perovskite BaTiO<sub>3</sub>:Y,Al (2 Y_Ba + 2 Al_Ti per 8 f.u.), Cm structure, one quasi-random supercell, no external stress, pseudo-cubic axes a, b, c from shortest to longest by PBEsol on r²SCAN+rVV10 geometries (remark: not checked against measurements) => site-averaged aa component of the O Born effective charge tensor -2.95 e, mean Born charge of oxygen in the b direction -2.95 e, mean oxygen Born dynamical charge along c -2.80 e
anatase TiO2 with 1 Sc for Ti and 1 interstitial Li in 16 formula units, lowest arrangement found, stress-free, space group Pmm2, the ideal anatase cell's axes a ≤ b by PBEsol on r²SCAN+rVV10 geometries (remark: not checked against measurements) => site-averaged aa component of the O Born effective charge tensor -3.21 e, mean Born charge of oxygen in the b direction -3.18 e, mean oxygen Born dynamical charge along c -2.80 e, site-averaged aa component of the Li Born effective charge tensor 0.94 e, mean Born charge of lithium in the b direction 0.90 e, mean lithium Born dynamical charge along c 0.96 e
perovskite CaTiO<sub>3</sub>:Ba,Zr (6 Ba_Ca + 6 Zr_Ti per 8 f.u.), single stress-free SQS cell, P1, axes a<sub>pc</sub> ≤ b<sub>pc</sub> ≤ c<sub>pc</sub> by PBEsol on r²SCAN+rVV10 geometries (remark: not checked against measurements) => site-averaged aa component of the O Born effective charge tensor -2.93 e, mean Born charge of oxygen in the b direction -2.94 e, mean oxygen Born dynamical charge along c -2.81 e
perovskite BaTiO<sub>3</sub>:La,Al (3 La_Ba + 3 Al_Ti per 8 f.u.), Cm structure, one quasi-random supercell, no external stress, pseudo-cubic axes a, b, c from shortest to longest by PBEsol on r²SCAN+rVV10 geometries (remark: not checked against measurements) => site-averaged aa component of the O Born effective charge tensor -2.89 e, mean Born charge of oxygen in the b direction -2.95 e, mean oxygen Born dynamical charge along c -2.95 e